Simulation summary

Crystal & Space group & System & Functional & Remark & Result \\
\hline
pristine (10-10) face of GaN & - & ordered monolayer of the phosphonic acid C2H7O3P (R-PO(OH)2 → RPO3H* + H*, R = ethyl, H* on a surface anion) & optB88-vdW on rev-vdW-DF2 geometries & this kind of calculation missed its lab check; at one density or more, protons moved, so the layer isn't quite the equation's product & grafting density giving the lowest per-molecule energy (of 2.43, 3.04 and 4.06) 3.04 molecules/nm² \\
monoclinic ZrO2 & P21/c & C on O's site next to Hf on Zr's site, charge +1, spin 1/2, on the O site with 3 Zr at a mean 2.09 Å, about C1 symmetry, nucleus: Zr with 7 O at 2.07 to 2.25 Å, 3.06 Å from the atom with the most spin & DD-PBE0 on HSE06 geometries & the isotropic part is numerically unsure by about 3 MHz; the isotropic part lacks core polarization & ⁹¹Zr isotropic hyperfine coupling constant -5.51 MHz \\
amorphous gallium zinc oxide with an atomic Ga:Zn ratio of 1:5 & - & Zn atom (with a share of the trapped electrons; neighbours O at 2.03, 2.04 and 2.13 Å; nearest metal Zn at 2.61 Å; 2.01 Å from the defect) at an O vacancy holding one H (charge -1; as H on metal; the missing O was bonded to 4 Zn; nearest metals Zn at 1.9 Å, Zn at 2.0 Å, Zn at 2.1 Å, Zn at 2.2 Å and Zn at 3.4 Å) & HSE06 on r2SCAN geometries & such values missed their lab check; a learned potential made the glass; it may ionize in a larger cell; metals trap two of the electrons, and in HSE06 such forms are almost never as stable as charge +1 & ⁶⁷Zn quadrupole coupling C_Q (eQV_zz/h) 17.7 MHz; quadrupolar asymmetry 0.84 \\
gas-phase reaction W(NH2)2Cl4 + NH3 → W(NH2)3Cl3 + HCl & - & - & PBE0-D3(BJ)//ωB97X-D3(BJ) & the same calculation in ωB97M-V missed its lab check on transition metals' reaction enthalpies & 298 K reaction enthalpy 14.4 kJ mol⁻¹ \\
Sb-site-doped InSb (F-43m) with 9.0×10²⁰ Ge atoms per cm³ (6.25% of that sublattice) & - & periodic array of neutral dopants, at the undoped r2SCAN+rVV10 lattice, no spin-orbit coupling & HSE06 on r2SCAN geometries & not checked against measurements & E_V − E_F (undoped host with the same number of holes in jellium) 0.316 eV \\
a 2-atom Pt cluster on bare TiC(100) & - & unreacted with the surface & RPBE & the same calculation in r2SCAN+rVV10 missed its lab check & E(heaped or upright) − E(flat-lying) 1.79 eV \\
the reaction Hf(NH2)F3* → HfF3* + NH2* on Hf/N-terminated HfN(100) & - & - & optB88-vdW//rev-vdW-DF2 & the same calculation in rev-vdW-DF2 missed its lab check & intrinsic activation energy of the surface step, from the adsorbed reactant 1.14 eV \\
clean amorphous Al2O3 surface & - & surface Al atom (bonded to 5 O, and to O of the adsorbate; 0.9 Å below the adsorbate-free surface's top heavy atom) beside intact adsorbed acetylacetone (enol), coverage 0.90 per nm² & r2SCAN on r2SCAN+rVV10 geometries & one small patch, and a learned potential made the glass; at best metastable, as a reacted form is lower & atoms-in-molecules (AIM) charge on Al in the ground state 2.52 e; final-state partial charge on Al from Bader analysis, including the charge of the core hole 2.99 e \\
MoO2Br(ads) → MoOBr(ads) + O(ads) on Si-terminated Mo5Si3(110) & - & - & optB88-vdW//rev-vdW-DF2 & this method puts whole depositions too far uphill & reaction energy with each species adsorbed separately -0.39 eV \\
(110) MgF2 & - & ligand transfer F* + AlCl(CH3)2 → Cl* + AlF(CH3)2, which hands Cl to a top Mg atom (originally bonded to 5 F), 1.58 nm² cell & rev-vdW-DF2//r2SCAN+rVV10 & not checked against measurements; the ligand ends on another atom & reaction energy from the separated reactants to the separated products 0.17 eV \\
rock salt AlN with Zn on 12.5% of the cation sites and Sn on 12.5% of the cation sites & - & stress-free, one quasi-random Al36Zn6Sn6N48 cell & r2SCAN+rVV10 & - & effective coordination number of N 5.8; average bond length of N 2.066 Å \\
monoclinic hafnia & - & Cu-Sr pair (Cu_i–Sr_Hf), in its lowest form at each charge & DD-r2SCAN & not checked against measurements & minimum principal component of the elastic dipole tensor, charge state -1, Fermi level at the valence band maximum (positive for expansion) 15.1 eV; middle eigenvalue of the elastic dipole tensor, charge state -1, E_F at the valence band maximum (positive for lattice expansion) 22.8 eV; maximum eigenvalue of the elastic dipole tensor P_ij for q = -1 and E_F = E_VBM (positive = expansive) 34.1 eV \\
amorphous indium zinc oxide with an atomic In:Zn ratio of 1:5 & - & O atom (bonded to 1 In and 3 Zn; 2.75 Å from the defect) (the lower in coupling of 2 such) at an O vacancy holding two H (charge 0; as two H on metals; the missing O was bonded to 4 Zn; nearest metals Zn at 1.9 Å, Zn at 1.9 Å, Zn at 2.3 Å, Zn at 2.4 Å and Zn at 3.1 Å) & r2SCAN & such values missed their lab check; a learned potential made the glass & ¹⁷O quadrupole coupling C_Q (eQV_zz/h) -2.44 MHz; quadrupolar asymmetry 0.58 \\
the reactant complex of the gas-phase oxidative addition CuI + N2H4 → Cu(NH2)2I & - & singlet & ωB97X-D3(BJ) & - & interatomic distance for the N–N bond that undergoes cleavage 1.43 Å; Mayer bond index of the scissile N–N bond 1.06; internuclear distance R(Cu–N) for the shorter bond formed on going from reactants to products 1.98 Å; Mayer bond order (MBO) of the shorter Cu–N bond made in the reaction 0.51; r(Cu–N) for the longer of the bonds formed in the reaction 2.87 Å; bond order from Mayer analysis of the longer Cu–N bond formed on going from reactants to products 0.00 \\
gaseous MgCl(NEtMe) & - & name: chloro(ethylmethylamido)magnesium & ωB97M-V without VV10//ωB97X-D3(BJ) & - & permanent electric dipole moment 2.60 D \\
pristine (110) face of RuAl & - & ordered monolayer of the thiol C7H8S (R-SH → RS* + ½ H2, R = benzyl), 3.19 molecules per nm², 2 per cell & rev-vdW-DF2 & r2SCAN+rVV10's magnetism here may be an artefact; a ring has leant over, and binds through its carbons & avg. no. of bonds to substrate 5 per molecule; mean C_ads–Ru_surf bond length 2.36 Å; mean S_ads–Ru_surf bond length 2.33 Å; distance from the adsorbed molecule's S to the surface Al it is bonded to 2.62 Å \\
low quartz (silicon dioxide) & - & vacancy-C pair (VO–CSi), net spin 1 μB at charge +1 and 0 μB at charge 0, in a metastable form at charge +1 & HSE06 & one charge is never the lowest (negative U) & charge-state transition level (0/+) referenced to the VBM 3.20 eV; charge-state transition level (0/+) under the CBM 4.63 eV \\
surface reaction SiCl3F_ads → SiCl2F_ads + Cl_ads on Ti5Si3(0001), Si/Ti termination & - & - & harmonic transition-state theory on optB88-vdW//rev-vdW-DF2 & the same calculation in rev-vdW-DF2 missed its lab check on barriers; the program warned about an electronic state; the barrier may be too low, as DFT didn't follow the whole path & log10(k_f/s⁻¹) at 200 °C 12.4; log10(k_f/s⁻¹) at 300 °C 12.4; log10(k_f/s⁻¹) at 400 °C 12.4; log10 of the reverse reaction rate per site in s⁻¹ at unit coverages and 300 °C -4.5; log10 γ at 300 °C, γ = reaction probability per gas-surface collision 0.0 \\
C vacancy near the Al2O3/4H-SiC(0001) interface & - & 4.0 Å into the 4H-SiC from interface 1, the Si face, (0001), of 4H-SiC against Al2O3, at a site bonded to 4 Si & HISS & one site in one model; the same calculation in HSE06 missed its lab check & +2/+1 trap level above the valence band edge of 4H-SiC 1.85 eV; +1/0 trap level above the valence band edge of 4H-SiC 1.95 eV; 0/-1 trap level above the valence band edge of 4H-SiC 3.20 eV; -1/-2 trap level above the valence band edge of 4H-SiC 3.26 eV \\
amorphous gallium zinc oxide with an atomic Ga:Zn ratio of 2:1 & - & Zn atom (bonded to 4 O at 1.91 to 2.03 Å) (the lower in coupling of 2 such), defect-free, quenched sample 4 & LAK on r2SCAN geometries & such values missed their lab check; a learned potential made the glass; the sign means little, as η is near 1 & ⁶⁷Zn quadrupole coupling C_Q (eQV_zz/h) -15.9 MHz \\
amorphous InGaZnO_x (In/Ga/Zn molar ratio 5/1/6) & - & Zn atom (bonded to 5 O; 2.81 Å from the defect) at an O vacancy with one H 2.7 Å away (charge -1; as H on metal; the missing O was bonded to 1 In and 3 Zn; the metals nearest to the vacant site are Zn at 1.6 Å, Zn at 1.8 Å, In at 2.0 Å, Zn at 2.2 Å and Zn at 3.1 Å) & HSE06 on r2SCAN geometries & such values missed their lab check; a learned potential made the glass; it may ionize in a larger cell; metals trap two of the electrons, and in HSE06 such forms are almost never as stable as charge +1 & ⁶⁷Zn quadrupole coupling C_Q (eQV_zz/h) 28.5 MHz \\
gas-phase protolysis SiH(N(CH3)2)3 + HCOOH → Si(N(CH3)2)3(OCHO) + H2 & - & - & r2SCAN-D4//ωB97X-D3(BJ) & the same calculation in ωB97M-V missed its lab check on activation energies & H(TS) − H(separated reactants) at 298 K on the singlet (S = 0) surface 88.1 kJ mol⁻¹ \\
H-covered 4H-SiC(11-20) & - & neutral N atom on Si's site, 1.07 nm² cell & r2SCAN+rVV10 & includes a rearrangement of the surface; the dopant has lost some of that site's bonds & average bond length between N in the outermost atomic layer and its host neighbors 1.50 Å; avg. N-host bond length (N in atomic layer 2) 1.54 Å; bond length averaged over all bonds from a third-atomic-layer N atom to the host lattice 1.57 Å; average nitrogen–host bond distance in the fourth atomic layer 1.58 Å \\
amorphous InGaZnO4 cooled from the melt at 3 K/ps & - & In atom (with a share of the trapped electrons; neighbours O at 2.09, 2.17 and 2.18 Å; nearest metal In at 2.84 Å; 2.15 Å from the defect) at an O vacancy holding one H (charge -1; as H on metal; the missing O was bonded to 2 In and 2 Zn; nearest metals In at 1.7 Å, Zn at 1.9 Å, In at 2.1 Å, Zn at 2.4 Å and Ga at 3.4 Å) & r2SCAN ΔSCF & not checked against measurements; a learned potential made the glass; it may ionize in a larger cell; metals trap two of the electrons, and in HSE06 such forms are almost never as stable as charge +1; without the cell's charged background, about 0.2 eV higher per unit of positive charge & In 3d chemical shift in binding energy, referenced to the average of all In sites in the defect-free film -0.46 eV \\
cubic gallium(III) arsenide & F-43m & interstitial fluorine at the 30° Shockley partial with an arsenic core, Burgers vector 1/6⟨112⟩, line along ⟨110⟩, glide plane (111), core structure: glide set, with its core atoms paired along the line, one defect per 16.0 Å of line & HSE06 on r2SCAN geometries & not checked against measurements & lowest-formation-energy charge state in the dislocation core, E_F at midgap -1 e; lowest-formation-energy charge state in the bulk crystal, E_F at midgap -1 e; ε(+1/-1) − E_VBM in the bulk 0.23 eV \\
single Mn adatom at a type-A step edge (square microfacet) of Mg(0001) & - & - & r2SCAN+rVV10 & this method missed its lab check on metal adatoms; the adatom is metastable, as it's lower once it enters or rearranges the surface & adatom adsorption energy at the lower step edge, referenced to the isolated atom (negative if bound) -2.326 eV \\
amorphous gallium zinc oxide with an atomic Ga:Zn ratio of 5:1 & - & O atom (neighbours Ga at 1.83 Å (which has 4 O), Ga at 1.87 Å (5 O), Ga at 1.93 Å (5 O); 2.48 Å from the defect) at an O vacancy holding two H (charge 0; as two H on metals; the missing O was bonded to 3 Ga; nearest metals Ga at 1.9 Å, Ga at 2.1 Å, Ga at 2.6 Å, Ga at 3.0 Å and Ga at 3.4 Å) & LAK ΔSCF on r2SCAN geometries & not checked against measurements; a learned potential made the glass & O 1s chemical shift in binding energy, referenced to the average of all O sites in the defect-free film -0.04 eV \\
Cl on O's site in amorphous In2O3 & - & - & DD-PBE0 & a learned potential made the glass; not checked against measurements; the sites that gave a value needn't be typical; some of the neutral vacancies are shallow in r2SCAN, and may ionise in a larger cell & standard deviation over sites of the Fermi level, counted upwards from the conduction band minimum, at which the ion takes two electrons and parts into a neutral O vacancy and a distant ion (charge +1) 0.12 eV \\
magnesia & - & substitutional Pt impurity at the Mg site (PtMg), charge 0, spin 1, about Oh symmetry, nucleus: O with 5 Mg at 2.02 to 2.12 Å and 1 Pt at 2.23 Å, 2.23 Å from the atom with the most spin, mean of 6 alike & r2SCAN on HSE06 geometries & in a test radical the isotropic part was over 25% off the all-electron value & isotropic hyperfine interaction with the oxygen-17 nucleus -41.2 MHz; anisotropic part b of the ¹⁷O hyperfine interaction (A∥ = a_iso + 2b) -9.44 MHz \\
gas-phase reaction Co(MeCp)(cod) → Co(cod) + MeCp & - & cod: 1,5-cyclooctadiene & a collision-limit estimate on CCSD(T)//PBE0-D3(BJ) & not checked against measurements; the program warned about an electronic state & upper bound on log10(k∞/s⁻¹) at 200 °C -26.5; upper bound on log10(k∞/s⁻¹) at 300 °C -18.1; upper bound on log10(k∞/s⁻¹) at 400 °C -12.2 \\
a-GeS2 & - & reaction Ge-S + H2S → Ge-SH + H-S of one molecule with one Ge-S bond, at one 2.14 Å bond picked for a low transition state, with the attacked Ge bonded to 3 S, and the leaving S to 2 Ge at an angle of 100° to the bond & PBE0-D3(BJ) on r2SCAN+rVV10 geometries & the same calculation in r2SCAN+rVV10 missed its lab check on reaction energies; a learned potential made the glass; the attacked bond doesn't fully break & product-state energy with the free molecule plus empty glass as the zero of energy (negative = more stable) -1.02 eV \\
gaseous Si(iBu)Cl3 & - & name: trichloro(isobutyl)silane & binary-encounter-Bethe (BEB) theory on G0W0 levels//ωB97X-D3(BJ) & not checked against measurements & total electron impact ionisation cross-section at 12 eV 0.123 Å²; total electron impact ionisation cross-section at 15 eV 2.62 Å²; total electron impact ionisation cross-section at 20 eV 8.46 Å²; total electron impact ionisation cross-section at 30 eV 16.7 Å²; total electron impact ionisation cross-section at 50 eV 23.1 Å²; total electron impact ionisation cross-section at 70 eV 24.3 Å² \\